Simulation summary

Q: What does r2SCAN+rVV10 on rev-vdW-DF2 geometries give for an ordered monolayer of the aminosilane C8H21NSi (O-H* + R-SiMe2(NMe2) → O-SiMe2R* + HNMe2, R = butyl) on hydroxylated m-ZrO$_{2}$($\bar{1}$11), 4.5 bridging OH groups per nm² (2.25 molecules per nm², 1 per cell) (remark: not checked against measurements; includes a rearrangement of the surface)?
A: The average reaction energy per adsorbate (uncoated surface and gas as reference, negative = favourable) is -1.22 eV.

Task: estimate the optB88-vdW on rev-vdW-DF2 geometries result for an ordered monolayer of the alcohol C12H26O (R-OH → RO* + ½ H2, R = dodecyl) on bare Cu(100) (5.26 molecules per nm², 2 per cell) (remark: not checked against measurements).
Answer: average reaction energy per adsorbate (uncoated surface and gas as reference, negative = favourable) -1.85 eV

Q: What does optB88-vdW on rev-vdW-DF2 geometries give for an ordered monolayer of the thiol C11H24OS (R-SH → RS* + H*, R = 11-hydroxyundecyl, H* on a surface anion) on bare SnO$_{2}$(110) in the rutile structure (4.66 molecules per nm², 2 per cell) (remark: not checked against measurements; sensitive to the slab's thickness)?
A: The average reaction energy per adsorbate (uncoated surface and gas as reference, negative = favourable) is -2.60 eV.

Q: What does BEEF-vdW on rev-vdW-DF2 geometries give for an ordered monolayer of the phosphonic acid C10H6F17O3P (R-PO(OH)2 → RPO3H* + ½ H2, R = 1H,1H,2H,2H-perfluorodecyl) on bare NiAl(110) (2.89 molecules per nm², 1 per cell) (remark: not checked against measurements)?
A: The average reaction energy per adsorbate (uncoated surface and gas as reference, negative = favourable) is -2.83 eV and the work function of the surface without the monolayer is 4.91 eV.

Q: What does rev-vdW-DF2 give for an ordered monolayer of the amine C8H19N (R-NH2 → RNH2*, R = octyl) on clean β-Ga$_{2}$O$_{3}$(010) (2.91 molecules per nm², 2 per cell) (remark: not checked against measurements; the uncoated surface has a lower, rebuilt form; includes a rearrangement of the surface)?
A: The average reaction energy per adsorbate (uncoated surface and gas as reference, negative = favourable) is -2.30 eV and the monolayer formation energy per unit area from the uncoated surface and the gas (negative if favourable) is -6.7 eV/nm².

Q: What does optB88-vdW on rev-vdW-DF2 geometries give for an ordered monolayer of C6H6O (R-OH → RO* + ½ H2, R = phenyl) on bare (110)-oriented tungsten surface (4.04 molecules per nm², 2 per cell) (remark: not checked against measurements; a ring has leant over, and binds through its carbons)?
A: The average reaction energy per adsorbate (uncoated surface and gas as reference, negative = favourable) is -2.21 eV.

Q: What does r2SCAN+rVV10 on rev-vdW-DF2 geometries give for an ordered monolayer of the phosphonic acid C12H24F3O3P (R-PO(OH)2 → RPO3H* + ½ H2, R = 12,12,12-trifluorododecyl) on bare (111)-oriented nickel surface (3.21 molecules per nm², 1 per cell) (remark: not checked against measurements)?
A: The average reaction energy per adsorbate (uncoated surface and gas as reference, negative = favourable) is -2.82 eV and the work function of the surface without the monolayer is 5.02 eV.

Task: estimate the BEEF-vdW on rev-vdW-DF2 geometries result for an ordered monolayer of the amine C18H39N (R-NH2 → RNH2*, R = octadecyl) on bare (111)-oriented gold surface (5.49 molecules per nm², 2 per cell) (remark: not checked against measurements; without the herringbone reconstruction; not every molecule is bonded to the surface).
Answer: average reaction energy per adsorbate (uncoated surface and gas as reference, negative = favourable) -1.44 eV

Q: What does r2SCAN+rVV10 on rev-vdW-DF2 geometries give for an ordered monolayer of the carboxylic acid C13H26O2 (R-COOH → RCOO* + ½ H2, R = dodecyl) on bare (111)-oriented platinum surface (4.28 molecules per nm², 2 per cell) (remark: not checked against measurements)?
A: The average reaction energy per adsorbate (uncoated surface and gas as reference, negative = favourable) is -1.39 eV and the work function of the surface without the monolayer is 5.84 eV.

Q: What does r2SCAN+rVV10 on rev-vdW-DF2 geometries give for an ordered monolayer of the sulfonic acid C6H6O3S (R-SO3H → RSO3* + ½ H2, R = phenyl) on bare Al(111) (4.15 molecules per nm², 2 per cell) (remark: not checked against measurements; a thicker slab binds a little more weakly)?
A: The average reaction energy per adsorbate (uncoated surface and gas as reference, negative = favourable) is -2.28 eV.

Q: What does r2SCAN+rVV10 on rev-vdW-DF2 geometries give for an ordered monolayer of the phosphonic acid C18H39O3P (R-PO(OH)2 → RPO3H* + ½ H2, R = octadecyl) on bare CoSi2(111), ending in a Si-Co-Si trilayer (4.1 molecules per nm², 2 per cell) (remark: not checked against measurements; a proton has passed between the heads, so the equation gives their average form; includes a rearrangement of the surface)?
A: The average reaction energy per adsorbate (uncoated surface and gas as reference, negative = favourable) is -3.86 eV.

Q: What does rev-vdW-DF2 give for an ordered monolayer of the thiol C11H25NS (R-SH → RS* + ½ H2, R = 11-aminoundecyl) on bare (110)-oriented molybdenum surface (3.58 molecules per nm², 1 per cell) (remark: not checked against measurements)?
A: The average reaction energy per adsorbate (uncoated surface and gas as reference, negative = favourable) is -3.50 eV, the monolayer formation energy per unit area from the uncoated surface and the gas (negative if favourable) is -12.5 eV/nm² and the work function of the surface without the monolayer is 4.82 eV.